initially bare diamond(100), with symmetric dimers (2×1), then modified (added F: 7.9 per nm²), recoil ejection of F from the surface, outward normal impulse on an outermost fluorine atom bound to 1 surface carbon atom, 1.01 nm² simulation cell at 0 K; r²SCAN+rVV10 on r²SCAN geometries (remark: the same calculation in r2SCAN missed its lab check on differences between elements' cohesive energies); rigid dissociation energy for loss of neutral F (no atoms relaxed) 5.10 eV
initially bare cubic TaN(100), then modified (added F: 5.2 per nm²), recoil ejection of F from the surface, outward normal impulse on an outermost fluorine atom bound to 1 surface tantalum atom, 0.77 nm² simulation cell at 0 K; r²SCAN (remark: not checked against measurements; r2SCAN probably overstates the slab's magnetism); rigid dissociation energy for loss of neutral F (no atoms relaxed) 6.01 eV
initially bare amorphous HfO2, then modified (O replaced by 2 Br: 0.8 per nm²), recoil ejection of HfBr from the surface, kick along the outward normal to the group HfBr as a whole with ligands that it shared with its neighbours, which has 5 Hf-O and 1 Br-Hf bonds to the surface and whose Hf lies 1.65 Å below the highest atom, 1.19 nm² cell at 0 K; r²SCAN (remark: not checked against measurements; a learned potential made the glass); energy to remove a neutral HfBr fragment to infinity without any relaxation 20.48 eV
(100)-oriented Si₀.₅Ge₀.₅ (2×1 surface reconstruction, termination of 1 H/dimer atom), recoil ejection of H from the surface, H knocked outward at 0° to the surface normal, starting 0.08 Å below the highest atom, 1 H-Si bond to the substrate, 1.22 nm² supercell at 0 K; PBEsol on r²SCAN geometries (remark: not checked against measurements); rigid dissociation energy for loss of neutral H (no atoms relaxed) 3.50 eV
amorphous Si₂N₂O with 1.7 NH₂, 3.4 OH and 3.4 NH per 100 Å², recoil ejection of H from the surface, outward normal impulse on an outermost hydrogen atom bound to 1 surface nitrogen atom, 1.18 nm² simulation cell at 0 K; r²SCAN+rVV10 on r²SCAN geometries (remark: not checked against measurements; a learned potential made the glass); rigid dissociation energy for loss of neutral H (no atoms relaxed) 5.07 eV
(110)-oriented aluminum with 4.4 × 10¹⁴ bromine atoms/cm² added to its bare surface, recoil ejection of AlBr from the surface, AlBr with 7 Al-Al bonds to the surface given a translational kick straight out along the normal, its Al starting 2.31 Å under the highest atom, in a 0.90 nm² cell at 0 K; r²SCAN+rVV10 on r²SCAN geometries (remark: the same calculation in r2SCAN missed its lab check on differences between elements' cohesive energies); energy to remove a neutral AlBr fragment to infinity without any relaxation 2.81 eV
rearranged form of amorphous Al2O3 with F, then modified (O replaced by 2 F: 0.9 per nm²), recoil ejection of AlF from the surface, Al at z_top − 3.95 Å (z_top = highest atom), AlF kicked as one unit along the outward normal with its shared ligands, bonded to the surface via 3 Al-O, 1 Al-F and 1 F-Al, A = 1.11 nm², T = 0 K; r²SCAN+rVV10 on r²SCAN geometries (remark: not checked against measurements; a learned potential made the glass); energy to remove a neutral AlF fragment to infinity without any relaxation 14.44 eV
(100)-oriented molybdenum with 1.3 × 10¹⁴ fluorine atoms/cm² added to its bare surface, recoil ejection of MoF from the surface, kick along the outward normal to the group MoF as a whole with ligands that it shared with its neighbours, which has 9 Mo-Mo and 1 F-Mo bonds to the surface and whose Mo lies 1.69 Å below the highest atom, 0.79 nm² cell at 0 K; PBEsol on r²SCAN geometries (remark: the same calculation in r2SCAN missed its lab check on differences between elements' cohesive energies); energy to remove a neutral MoF fragment to infinity without any relaxation 8.87 eV
initially bare wurtzite ZnO(10-10), then modified (O replaced by 2 F: 4.5 per nm²), recoil ejection of ZnF from the surface, kick along the outward normal to the group ZnF as a whole with ligands that it shared with its neighbours, which has 1 Zn-O, 4 Zn-F and 1 F-Zn bonds to the surface and whose Zn lies 0.88 Å below the highest atom, 1.34 nm² cell at 0 K; HSE06 on r²SCAN geometries (remark: not checked against measurements); energy to remove a neutral ZnF fragment to infinity without any relaxation 8.70 eV
GaAs(100)-(2×2), ending in As-S pairs, recoil ejection of AsS from the surface, kick along the outward normal to the group AsS as a whole with ligands that it shared with its neighbours, which has 2 As-Ga and 2 S-Ga bonds to the surface and whose As is outermost, 1.28 nm² cell at 0 K; r²SCAN+rVV10 on r²SCAN geometries (remark: not checked against measurements); energy to remove a neutral AsS fragment to infinity without any relaxation 7.39 eV
F-modified Ge(100) (1.6 F atoms/nm² added to the clean p(2×2) buckled-dimer surface), recoil ejection of GeF from the surface, GeF with 3 Ge-Ge bonds to the surface given a translational kick straight out along the normal, its Ge starting 1.68 Å under the highest atom, in a 1.28 nm² cell at 0 K; HSE06 on r²SCAN geometries (remark: the same calculation in r2SCAN missed its lab check on differences between elements' cohesive energies); energy to remove a neutral GeF fragment to infinity without any relaxation 4.70 eV
AlN(10-10), with one OH on each top Al and one H on each top N, recoil ejection of Al from the surface, kick along the outward normal to the Al atom, which has 4 Al-N bonds to the surface and lies 3.09 Å below the highest atom, 0.93 nm² cell at 0 K; r²SCAN+rVV10 on r²SCAN geometries (remark: not checked against measurements); rigid dissociation energy for loss of neutral Al (no atoms relaxed) 14.11 eV
restructured form of amorphous InGaZnO₄ with OH, recoil ejection of Zn from the surface, Zn recoil perpendicular to and away from the surface, site 1.66 Å below the outermost atom, 4 Zn–O surface bonds, cell area 1.16 nm², 0 K; RPBE on r²SCAN geometries (remark: not checked against measurements; a learned potential made the glass); rigid dissociation energy for loss of neutral Zn (no atoms relaxed) 6.50 eV
α-cristobalite SiO2(101) with 4.9 F per nm², recoil ejection of Si from the surface, kick along the outward normal to the Si atom, which has 4 Si-O bonds to the surface and lies 2.44 Å below the highest atom, 1.63 nm² cell at 0 K; r²SCAN+rVV10 on r²SCAN geometries (remark: not checked against measurements); rigid dissociation energy for loss of neutral Si (no atoms relaxed) 21.75 eV
NH₂/NH-terminated a-Si₃N₄, reconstructed, then dosed with HCl at 3.4 nm⁻², recoil ejection of SiCl(NH2) from the surface, 1.16 nm² cell, 0 K, initial velocity along the outward normal given to the whole SiCl(NH₂) unit, which is anchored by 2 Si-N bonds and whose Si sits 1.89 Å below the top atom; r²SCAN+rVV10 on r²SCAN geometries (remark: not checked against measurements; a learned potential made the glass); energy to remove a neutral SiCl(NH₂) fragment to infinity without any relaxation 8.52 eV
clean TiN(100) surface after addition of 11.2 Cl/nm², recoil ejection of TiCl from the surface, kick along the outward surface normal applied to TiCl as a unit, 1 Ti-N and 4 Ti-Cl surface bonds, Ti 2.28 Å beneath the topmost atom, 0.71 nm² supercell, T = 0 K; r²SCAN+rVV10 on r²SCAN geometries (remark: not checked against measurements); energy to remove a neutral TiCl fragment to infinity without any relaxation 8.64 eV
bare zinc-blende ZnS(110), recoil ejection of Zn from the surface, Zn recoil perpendicular to and away from the surface, site 0.56 Å below the outermost atom, 3 Zn–S surface bonds, cell area 1.22 nm², 0 K; r²SCAN+rVV10 on r²SCAN geometries (remark: not checked against measurements); rigid dissociation energy for loss of neutral Zn (no atoms relaxed) 5.55 eV
rearranged form of bare β-Ga2O3(010), then modified (O replaced by 2 F: 0.7 per nm²), recoil ejection of GaF from the surface, kick along the outward normal to the group GaF as a whole with ligands that it shared with its neighbours, which has 3 Ga-O and 1 F-Ga bonds to the surface and whose Ga lies 0.53 Å below the highest atom, 1.37 nm² cell at 0 K; r²SCAN (remark: not checked against measurements); energy to remove a neutral GaF fragment to infinity without any relaxation 9.05 eV
InP(100)-(2×2), ending in P dimers with one H each, recoil ejection of H from the surface, outward normal impulse on an outermost hydrogen atom bound to 1 surface phosphorus atom, 1.39 nm² simulation cell at 0 K; PBEsol on r²SCAN geometries (remark: not checked against measurements); rigid dissociation energy for loss of neutral H (no atoms relaxed) 3.40 eV
MgO(100) with 2 Cl substituted for each O at 0.7 per nm², from the bare surface, recoil ejection of MgCl from the surface, outward kick normal to the surface on all of MgCl including shared ligands, 4 Mg-O and 3 Cl-Mg bonds to the surface, Mg 2.45 Å below the highest atom, A = 1.41 nm², T = 0 K; RPBE on r²SCAN geometries (remark: not checked against measurements); energy to remove a neutral MgCl fragment to infinity without any relaxation 8.84 eV
(111)-oriented copper with 6.1 × 10¹⁴ oxygen atoms/cm² added to its bare surface, recoil ejection of O from the surface, 0.66 nm² slab at 0 K, outermost O launched along the outward normal, 3 bonds to substrate Cu; r²SCAN+rVV10 on r²SCAN geometries (remark: the same calculation in r2SCAN missed its lab check on differences between elements' cohesive energies); rigid dissociation energy for loss of neutral O (no atoms relaxed) 4.59 eV
(100) silicon substrate, originally bare with buckled dimers in a p(2×2) pattern, that has taken up 6.8 × 10¹⁴ HCl/cm², recoil ejection of Si2HCl3 from the surface, Si₂HCl₃ with 2 Si-Si bonds to the surface given a translational kick straight out along the normal, its Si starting 3.16 Å under the highest atom, in a 1.18 nm² cell at 0 K; r²SCAN (remark: this method missed its lab check on differences between elements' cohesive energies); energy to remove a neutral Si₂HCl₃ fragment to infinity without any relaxation 4.99 eV
clean GaSb(110) surface, recoil ejection of Sb from the surface, 1.58 nm² slab at 0 K, outermost Sb launched along the outward normal, 3 bonds to substrate Ga; RPBE on r²SCAN geometries (remark: not checked against measurements); rigid dissociation energy for loss of neutral Sb (no atoms relaxed) 4.39 eV
one-layer MoS₂ with 0.7 S atoms per nm² replaced by O, recoil ejection of Mo from the surface, 0 K, 1.40 nm² cell, Mo kicked outward along the normal, 5 Mo-S and 1 Mo-O bonds to the surface, 1.63 Å below the topmost atom; r²SCAN (remark: not checked against measurements); rigid dissociation energy for loss of neutral Mo (no atoms relaxed) 13.77 eV
uncovered (-111) face of ZrO₂ in the monoclinic phase, recoil ejection of O from the surface, θ = 25° from the outward normal, φ random over open azimuths, highest atom O with 2 O-Zr surface bonds, 1.33 nm² cell, T = 0 K; r²SCAN (remark: not checked against measurements); rigid dissociation energy for loss of neutral O (no atoms relaxed) 9.42 eV
GaN(0001), with three F for every four top Ga atoms, recoil ejection of N from the surface, kick along the outward normal to the N atom, which has 4 N-Ga bonds to the surface and lies 2.34 Å below the highest atom, 1.05 nm² cell at 0 K; r²SCAN (remark: not checked against measurements); rigid dissociation energy for loss of neutral N (no atoms relaxed) 8.70 eV